DFT results

With r2SCAN+rVV10, we obtain for orthorhombic SnGeF$_{4}$ (Aem2) an E$_{ST}$ (hole) of 1.49 eV and an ε$_{STH}$ − ε$_{VBM}$ of 3.15 eV.
Calculations on tetragonal ZrSiO$_{4}$ (I4$_{1}$/amd) with DFT (r2SCAN) yield an E$_{ST}$ (hole) of 0.32 eV and an ε$_{STH}$ − ε$_{VBM}$ of 1.26 eV.
Calculations on BeGaB3O7 (P21/m) with DFT (r2SCAN) yield an E$_{ST}$ (hole) of 0.55 eV and an ε$_{STH}$ − ε$_{VBM}$ of 1.85 eV.
Calculations on triclinic Mg$_{3}$Zn$_{15}$Ge$_{2}$F$_{40}$ (P1) with DFT (r2SCAN) yield an E$_{ST}$ (hole) of 1.75 eV and an ε$_{STH}$ − ε$_{VBM}$ of 3.30 eV.
With DFT (r2SCAN), we obtain for triclinic NaTeOF$_{5}$ (P1) an E$_{ST}$ (hole) of 1.45 eV and an ε$_{STH}$ − ε$_{VBM}$ of 3.04 eV.
With r2SCAN+rVV10, we obtain for Ga2Se5 (C2/m) (remark: no self-trapped carrier was found) an E$_{ST}$ (hole) of 0.00 eV.
With DFT (r2SCAN), we obtain for sodalite-type Ca$_{4}$Al$_{6}$O$_{13}$ an E$_{ST}$ (hole) of 1.03 eV, an ε$_{STH}$ − ε$_{VBM}$ of 2.13 eV and a depth of the self-trapped hole level on O of 2.13 eV.
Calculations on rhombohedral Rb$_{15}$Ga(BF$_{4}$)Br$_{15}$ (R3m) with r2SCAN+rVV10 yield an E$_{ST}$ (hole) of 1.41 eV and an ε$_{STH}$ − ε$_{VBM}$ of 2.93 eV.
Calculations on HgBeF4 (I41/amd) with DFT (r2SCAN) yield an E$_{ST}$ (hole) of 1.06 eV and an ε$_{STH}$ − ε$_{VBM}$ of 3.55 eV.
With DFT (r2SCAN), we obtain for hafnon (HfSiO$_{4}$) an E$_{ST}$ (hole) of 0.36 eV, an ε$_{STH}$ − ε$_{VBM}$ of 1.35 eV and a depth of the self-trapped hole level on O of 1.35 eV.
Calculations on rhombohedral Li$_{2}$Ga$_{2}$TiGeO$_{8}$ (R3) with DFT (r2SCAN) yield an E$_{ST}$ (hole) of 0.84 eV and an ε$_{STH}$ − ε$_{VBM}$ of 2.04 eV.
Calculations on aeschynite-type CaTa$_{2}$O$_{6}$ with DFT (r2SCAN) yield an E$_{ST}$ (hole) of 0.85 eV and an ε$_{STH}$ − ε$_{VBM}$ of 2.24 eV.